amorphous In-Ga-Zn oxide (In:Ga:Zn = 1:3:6), O atom (bonded to 1 Ga and 2 Zn; 2.67 Å from the defect) at interstitial H (charge -1; as H on metal; nearest metals Zn at 1.6 Å, Ga at 2.4 Å, Zn at 2.8 Å, Zn at 2.9 Å and Zn at 3.0 Å) by r2SCAN meta-GGA (remark: not checked against measurements; a learned potential made the glass; usually not the lowest form at this charge; without the cell's charged background, about 0.2 eV higher per unit of positive charge; with the core hole its sign may differ) -> initial-state O 1s binding-energy shift (relative to its element's mean in the defect-free film) 0.01 eV, initial-state O 1s binding-energy shift (relative to the same atom without the defect) -0.05 eV
amorphous phase of In-Ga-Zn-O with 5:1:3 cation stoichiometry, O atom (bonded to 2 In and 2 Zn; 3.24 Å from the defect) at an O vacancy holding one H (charge +1; as H on metal; the missing O was bonded to 3 In and 1 Ga; nearest metals Ga at 1.8 Å, In at 2.2 Å, In at 2.3 Å, In at 2.3 Å and In at 3.4 Å) by r2SCAN meta-GGA (remark: not checked against measurements; a learned potential made the glass; without the cell's charged background, about 0.2 eV higher per unit of positive charge; with the core hole its sign may differ) -> initial-state O 1s binding-energy shift (relative to its element's mean in the defect-free film) -0.12 eV, initial-state O 1s binding-energy shift (relative to the same atom without the defect) 0.07 eV
amorphous phase of In-Ga-Zn-O with 1:4:1 cation stoichiometry, O atom (bonded to 2 In and 2 Ga; 3.22 Å from the defect) at interstitial H (charge -1; as H on metal; nearest metals In at 1.9 Å, In at 2.0 Å, Zn at 2.8 Å, In at 2.9 Å and Ga at 3.2 Å) by r2SCAN meta-GGA (remark: not checked against measurements; a learned potential made the glass; usually not the lowest form at this charge; without the cell's charged background, about 0.2 eV higher per unit of positive charge; with the core hole its sign may differ) -> initial-state O 1s binding-energy shift (relative to its element's mean in the defect-free film) 0.14 eV, initial-state O 1s binding-energy shift (relative to the same atom without the defect) -0.21 eV
amorphous form of InGaZnO4, O atom (bonded to 1 In and 2 Ga; 3.20 Å from the defect) at an O vacancy (charge 0; the missing O was bonded to 1 In and 3 Zn; nearest metals Zn at 1.6 Å, Zn at 1.8 Å, In at 1.9 Å, Zn at 2.5 Å and Ga at 3.3 Å) by r2SCAN meta-GGA (remark: not checked against measurements; a learned potential made the glass; with the core hole its sign may differ) -> initial-state O 1s binding-energy shift (relative to its element's mean in the defect-free film) -0.28 eV, initial-state O 1s binding-energy shift (relative to the same atom without the defect) -0.04 eV
indium zinc oxide (amorphous, 1 In per 2 Zn), O atom (bonded to 1 In and 2 Zn; 3.52 Å from the defect) at an O vacancy (charge 0; the missing O was bonded to 2 In and 2 Zn; nearest metals In at 2.0 Å, Zn at 2.0 Å, Zn at 2.1 Å, In at 2.4 Å and Zn at 3.4 Å) by r2SCAN meta-GGA (remark: not checked against measurements; a learned potential made the glass; it may ionize in a larger cell; with the core hole its sign may differ) -> initial-state O 1s binding-energy shift (relative to its element's mean in the defect-free film) -0.30 eV, initial-state O 1s binding-energy shift (relative to the same atom without the defect) 0.01 eV
amorphous Ga-Zn oxide (Ga:Zn = 1:2), O atom (bonded to 1 Ga and 3 Zn; 3.10 Å from the defect) at an O vacancy holding one H (charge +1; as H on metal; the missing O was bonded to 2 Ga and 1 Zn; nearest metals Ga at 1.7 Å, Zn at 2.9 Å, Ga at 3.0 Å, Zn at 3.4 Å and Zn at 3.4 Å) by r2SCAN meta-GGA (remark: not checked against measurements; a learned potential made the glass; without the cell's charged background, about 0.2 eV higher per unit of positive charge; with the core hole its sign may differ) -> initial-state O 1s binding-energy shift (relative to its element's mean in the defect-free film) 0.43 eV, initial-state O 1s binding-energy shift (relative to the same atom without the defect) -0.24 eV
amorphous phase of In-Ga-Zn-O with 2:1:1 cation stoichiometry, O atom (bonded to 1 Ga and 2 Zn; 3.04 Å from the defect) at an O vacancy holding two H (charge +2; as one H on metal and a hydroxyl; the missing O was bonded to 2 Ga and 1 Zn; nearest metals Ga at 1.8 Å, Ga at 1.9 Å, Zn at 2.1 Å, Ga at 2.5 Å and Ga at 3.7 Å) by r2SCAN meta-GGA (remark: not checked against measurements; a learned potential made the glass; without the cell's charged background, about 0.2 eV higher per unit of positive charge; with the core hole its sign may differ) -> initial-state O 1s binding-energy shift (relative to its element's mean in the defect-free film) -0.35 eV, initial-state O 1s binding-energy shift (relative to the same atom without the defect) 0.17 eV
amorphous phase of In-Ga-Zn-O with 5:1:6 cation stoichiometry, O atom (bonded to 1 In and 3 Zn; 3.06 Å from the defect) at an O vacancy (charge +2; the missing O was bonded to 1 In, 1 Ga and 2 Zn; nearest metals Zn at 2.0 Å, Ga at 2.1 Å, In at 2.3 Å, Zn at 2.8 Å and Zn at 3.0 Å) by r2SCAN meta-GGA (remark: not checked against measurements; a learned potential made the glass; without the cell's charged background, about 0.2 eV higher per unit of positive charge; with the core hole its sign may differ) -> initial-state O 1s binding-energy shift (relative to its element's mean in the defect-free film) 0.02 eV, initial-state O 1s binding-energy shift (relative to the same atom without the defect) 0.04 eV
amorphous In-Zn oxide (In:Zn = 1:3), O atom (bonded to 1 In and 3 Zn; 2.91 Å from the defect) at an O vacancy holding two H (charge 0; as two H on metals; the missing O was bonded to 2 In and 2 Zn; nearest metals Zn at 1.9 Å, Zn at 2.3 Å, In at 2.4 Å, In at 2.6 Å and Zn at 2.7 Å) by r2SCAN meta-GGA (remark: not checked against measurements; a learned potential made the glass; includes a lasting rearrangement of the glass; with the core hole its sign may differ) -> initial-state O 1s binding-energy shift (relative to its element's mean in the defect-free film) -0.12 eV, initial-state O 1s binding-energy shift (relative to the same atom without the defect) -0.04 eV
gallium zinc oxide (amorphous, 1 Ga per 5 Zn), O atom (bonded to 1 Ga and 2 Zn; 2.83 Å from the defect) at an O vacancy holding one H (charge +1; as H on metal; the missing O was bonded to 1 Ga and 3 Zn; nearest metals Zn at 1.5 Å, Zn at 2.1 Å, Zn at 2.1 Å, Ga at 2.4 Å and Zn at 3.4 Å) by r2SCAN meta-GGA (remark: not checked against measurements; a learned potential made the glass; without the cell's charged background, about 0.2 eV higher per unit of positive charge; with the core hole its sign may differ) -> initial-state O 1s binding-energy shift (relative to its element's mean in the defect-free film) -0.70 eV, initial-state O 1s binding-energy shift (relative to the same atom without the defect) 0.16 eV
amorphous In-Ga-Zn oxide (In:Ga:Zn = 1:2:1), O atom (bonded to 1 In and 2 Ga; to 2 In and 2 Ga without the defect; 3.16 Å from the defect) at an O vacancy (charge +2; the missing O was bonded to 3 In; nearest metals In at 2.3 Å, In at 2.5 Å, In at 2.7 Å, Ga at 3.3 Å and Ga at 3.9 Å) by r2SCAN meta-GGA (remark: not checked against measurements; a learned potential made the glass; without the cell's charged background, about 0.2 eV higher per unit of positive charge; with the core hole its sign may differ) -> initial-state O 1s binding-energy shift (relative to its element's mean in the defect-free film) 0.25 eV, initial-state O 1s binding-energy shift (relative to the same atom without the defect) 0.34 eV
amorphous phase of In-Ga-Zn-O with 10:1:1 cation stoichiometry, O atom (bonded to 2 In and 1 Ga; 3.78 Å from the defect) at an O vacancy holding two H (charge +2; as one H on metal and a hydroxyl; the missing O was bonded to 3 In and 1 Zn; nearest metals In at 1.9 Å, In at 2.3 Å, Zn at 2.6 Å, In at 2.8 Å and In at 3.4 Å) by r2SCAN meta-GGA (remark: not checked against measurements; a learned potential made the glass; without the cell's charged background, about 0.2 eV higher per unit of positive charge; with the core hole its sign may differ) -> initial-state O 1s binding-energy shift (relative to its element's mean in the defect-free film) -0.05 eV, initial-state O 1s binding-energy shift (relative to the same atom without the defect) -0.04 eV
amorphous In-Ga oxide (In:Ga = 1:1), O atom (bonded to 3 In and 1 Ga; 2.74 Å from the defect) at an O vacancy holding one H (charge +1; as H on metal; the missing O was bonded to 3 In and 1 Ga; nearest metals Ga at 1.9 Å, In at 2.2 Å, In at 2.5 Å, In at 2.8 Å and In at 3.2 Å) by r2SCAN meta-GGA (remark: not checked against measurements; a learned potential made the glass; without the cell's charged background, about 0.2 eV higher per unit of positive charge; with the core hole its sign may differ) -> initial-state O 1s binding-energy shift (relative to its element's mean in the defect-free film) 0.77 eV, initial-state O 1s binding-energy shift (relative to the same atom without the defect) 0.29 eV
amorphous form of Ga2O3, O atom (bonded to 3 Ga; 3.45 Å from the defect) (the higher in shift of 2 such) at an O vacancy holding one H (charge -1; as H on metal; the missing O was bonded to 4 Ga; nearest metals Ga at 1.2 Å, Ga at 1.5 Å, Ga at 3.2 Å, Ga at 3.4 Å and Ga at 3.4 Å) by r2SCAN meta-GGA (remark: not checked against measurements; a learned potential made the glass; metals trap two of the electrons, and in HSE06 such forms are almost never as stable as charge +1; without the cell's charged background, about 0.2 eV higher per unit of positive charge; with the core hole its sign may differ) -> initial-state O 1s binding-energy shift (relative to its element's mean in the defect-free film) -0.12 eV, initial-state O 1s binding-energy shift (relative to the same atom without the defect) -0.39 eV
amorphous In-Ga-Zn oxide (In:Ga:Zn = 2:1:2), O atom (neighbours Zn at 2.00 Å (which has 4 O), Zn at 2.03 Å (4 O), In at 2.08 Å (4 O), In at 2.20 Å (5 O); 2.93 Å from the defect) at an O vacancy (charge 0; the missing O was bonded to 2 In and 2 Zn; nearest metals Zn at 1.8 Å, In at 1.9 Å, Zn at 2.2 Å, In at 2.5 Å and In at 2.9 Å) by r2SCAN meta-GGA (remark: not checked against measurements; a learned potential made the glass; it may ionize in a larger cell; with the core hole its sign may differ) -> initial-state O 1s binding-energy shift (relative to its element's mean in the defect-free film) 0.71 eV, initial-state O 1s binding-energy shift (relative to the same atom without the defect) 0.40 eV
amorphous In-Ga-Zn oxide (In:Ga:Zn = 1:1:2), O atom (bonded to 2 Ga and 1 Zn; 3.52 Å from the defect) at interstitial H (charge +1; as a hydroxyl; nearest metals Zn at 2.2 Å, Zn at 2.5 Å, Zn at 2.5 Å, In at 2.7 Å and Zn at 3.1 Å) by r2SCAN meta-GGA (remark: not checked against measurements; a learned potential made the glass; without the cell's charged background, about 0.2 eV higher per unit of positive charge; with the core hole its sign may differ) -> initial-state O 1s binding-energy shift (relative to its element's mean in the defect-free film) -0.26 eV, initial-state O 1s binding-energy shift (relative to the same atom without the defect) -0.02 eV
amorphous In-Ga-Zn oxide (In:Ga:Zn = 3:1:1), O atom (bonded to 2 In and 1 Ga; 2.94 Å from the defect) at interstitial H (charge -1; as a hydroxyl; nearest metals In at 2.4 Å, In at 2.5 Å, In at 2.9 Å, Ga at 2.9 Å and Ga at 3.3 Å) by r2SCAN meta-GGA (remark: not checked against measurements; a learned potential made the glass; metals trap two of the electrons, and in HSE06 such forms are almost never as stable as charge +1; without the cell's charged background, about 0.2 eV higher per unit of positive charge; with the core hole its sign may differ) -> initial-state O 1s binding-energy shift (relative to its element's mean in the defect-free film) -0.44 eV, initial-state O 1s binding-energy shift (relative to the same atom without the defect) -0.29 eV
indium zinc oxide (amorphous, 1 In per 1 Zn), O atom (bonded to 2 In and 2 Zn; 3.27 Å from the defect) (the higher in shift of 2 such) at an O vacancy holding one H (charge +1; as H on metal; the missing O was bonded to 3 In and 1 Zn; nearest metals In at 2.0 Å, In at 2.3 Å, In at 2.5 Å, Zn at 2.6 Å and Zn at 2.6 Å) by r2SCAN meta-GGA (remark: not checked against measurements; a learned potential made the glass; without the cell's charged background, about 0.2 eV higher per unit of positive charge; with the core hole its sign may differ) -> initial-state O 1s binding-energy shift (relative to its element's mean in the defect-free film) 0.24 eV, initial-state O 1s binding-energy shift (relative to the same atom without the defect) -0.29 eV
amorphous In2O3, O atom (bonded to 3 In; to 4 In without the defect; 1.56 Å from the defect) at interstitial H (charge -1; as a hydroxyl; nearest metals In at 2.4 Å, In at 2.5 Å, In at 2.6 Å, In at 2.8 Å and In at 3.1 Å) by r2SCAN meta-GGA (remark: not checked against measurements; a learned potential made the glass; the structure isn't a minimum in HSE06; metals trap two of the electrons, and in HSE06 such forms are almost never as stable as charge +1; includes a lasting rearrangement of the glass; without the cell's charged background, about 0.2 eV higher per unit of positive charge; with the core hole its sign may differ) -> initial-state O 1s binding-energy shift (relative to its element's mean in the defect-free film) 0.03 eV, initial-state O 1s binding-energy shift (relative to the same atom without the defect) 0.07 eV
amorphous In-Ga-Zn oxide (In:Ga:Zn = 2:3:1), O atom (bonded to 2 In and 1 Ga; 2.75 Å from the defect) at an O vacancy holding one H (charge +1; as H on metal; the missing O was bonded to 1 In and 2 Ga; nearest metals Ga at 1.8 Å, In at 2.2 Å, Ga at 2.9 Å, Ga at 3.4 Å and Ga at 3.6 Å) by r2SCAN meta-GGA (remark: not checked against measurements; a learned potential made the glass; includes a lasting rearrangement of the glass; without the cell's charged background, about 0.2 eV higher per unit of positive charge; with the core hole its sign may differ) -> initial-state O 1s binding-energy shift (relative to its element's mean in the defect-free film) -0.21 eV, initial-state O 1s binding-energy shift (relative to the same atom without the defect) -0.05 eV
amorphous phase of In-Ga-Zn-O with 3:1:2 cation stoichiometry, O atom (bonded to 1 In, 1 Ga and 1 Zn; 2.86 Å from the defect) at an O vacancy holding one H (charge +1; as H on metal; the missing O was bonded to 1 In, 1 Ga and 2 Zn; nearest metals Zn at 2.0 Å, Zn at 2.0 Å, In at 2.5 Å, Ga at 2.9 Å and Ga at 3.2 Å) by r2SCAN meta-GGA (remark: not checked against measurements; a learned potential made the glass; without the cell's charged background, about 0.2 eV higher per unit of positive charge; with the core hole its sign may differ) -> initial-state O 1s binding-energy shift (relative to its element's mean in the defect-free film) 0.18 eV, initial-state O 1s binding-energy shift (relative to the same atom without the defect) 0.03 eV
amorphous phase of In-Ga-Zn-O with 1:3:2 cation stoichiometry, O atom (bonded to 2 In and 1 Ga; 3.94 Å from the defect) at an O vacancy (charge +2; the missing O was bonded to 1 In and 2 Ga; nearest metals Ga at 2.2 Å, In at 2.6 Å, Ga at 3.0 Å, Zn at 3.4 Å and In at 3.5 Å) by r2SCAN meta-GGA (remark: not checked against measurements; a learned potential made the glass; includes a lasting rearrangement of the glass; without the cell's charged background, about 0.2 eV higher per unit of positive charge; with the core hole its sign may differ) -> initial-state O 1s binding-energy shift (relative to its element's mean in the defect-free film) -0.26 eV, initial-state O 1s binding-energy shift (relative to the same atom without the defect) -0.12 eV
indium gallium oxide (amorphous, 3 In per 1 Ga), O atom (bonded to 2 In and 1 Ga; 3.44 Å from the defect) (the higher in shift of 2 such) at an O vacancy (charge 0; the missing O was bonded to 1 In and 2 Ga; nearest metals Ga at 2.0 Å, In at 2.0 Å, Ga at 2.7 Å, Ga at 3.2 Å and In at 3.5 Å) by r2SCAN meta-GGA (remark: not checked against measurements; a learned potential made the glass; with the core hole its sign may differ) -> initial-state O 1s binding-energy shift (relative to its element's mean in the defect-free film) -0.23 eV, initial-state O 1s binding-energy shift (relative to the same atom without the defect) 0.03 eV